At the HSE06 ΔSCF level, an O atom (bonded to 2 Ge at 1.73 to 1.75 Å with an angle of 129°; 2.7 Å from the defect's centre; 4.0 Å into the amorphous GeO2 from the interface) at an O vacancy (charge 0; 1.5 Å into the amorphous GeO2 from the interface) in a stack of GeO2 on Ge(001) (remark: atoms' shifts narrowly missed their lab check; one small model of the interface) shows a change in the same atom's O 1s binding energy on introducing the defect of -0.51 eV. According to ωB97M-V/SMD//B3LYP-D4, the aqueous cleavage of the Si-N bond of Si(OSiH3)(NH2)2-NHSiH3 (a cluster model of silicon oxynitride) by HF2⁻ with NH4⁺ (3 further explicit waters, etchant at 1 mol/L, its parts already together, associative path) (remark: this method missed its lab check) has an E_el(INT3, adduct) − E_el(separated reactants) of -143.7 kJ/mol, an electronic energy of TS4 relative to separated reactants, 2 H transfers of -85.6 kJ/mol, an electronic energy of INT4 (adduct) relative to the separated reactants of -108.7 kJ/mol, an electronic energy ΔE of transition state 5 (Si–N scission) with respect to the free reactants of -82.2 kJ/mol and a ΔE_elec of the product complex vs. separated reactants of -174.8 kJ/mol. According to transition-state theory with Eckart tunneling on ωB97M-V//ωB97X-D3(BJ), the gas-phase reaction MoF6 + HBr → MoBrF5 + HF (remark: this method missed its lab check on rates; part of the path wasn't followed, so the barrier may be higher) has a log10 P_rxn (per collision, T = 100 °C, high-pressure limit) of -17.0, a log10 P_rxn (per collision, T = 200 °C, high-pressure limit) of -14.2, a log10 P_rxn (per collision, T = 300 °C, high-pressure limit) of -12.3 and a log10 P_rxn (per collision, T = 400 °C, high-pressure limit) of -10.9. According to HSE06 hybrid DFT, a defect pair of lanthanum replacing aluminum and an interstitial copper atom in corundum (aluminium oxide) (charge +3, spin 1, about C1 symmetry, nucleus: O with 4 Al at 1.90 to 2.13 Å and 1 Cu at 1.92 Å, 1.92 Å from the atom with the most spin) has a principal component of A(¹⁷O) with the smallest absolute value of -4.42 MHz, an intermediate-magnitude principal value of the ¹⁷O hyperfine tensor of -4.52 MHz, a ¹⁷O HFC principal value A_ii (greatest in magnitude) of -49.9 MHz and a core spin-polarisation contribution to A_iso(¹⁷O) of 11.9 MHz.